First-principles data

With r2SCAN+rVV10, we obtain for Na2BiSnBr8 in P2/m, No. 10 a ΔHf of -1.07 eV per atom.